At the harmonic transition-state theory on r²SCAN+rVV10//rev-vdW-DF2 level, the reaction Ti(CH3CH(CH2)CH3)Br3* + H* → TiBr3* + CH3CH(CH3)CH3* on Al-terminated Al3Ti(110) (remark: the same calculation in rev-vdW-DF2 missed its lab check on barriers; may include the slab's own magnetism; the program warned about an electronic state) shows a log₁₀(k_−1/s⁻¹), reverse step, per site with θ = 1 for each reacting adsorbate, T = 300 °C of 0.6.

At the PBE0-D3(BJ)//ωB97X-D3(BJ) level, the loss of AsH3 from BH3(AsH3) to give BH3 in the gas phase (remark: not checked against measurements) shows a 0 K bond dissociation energy of 0.82 eV.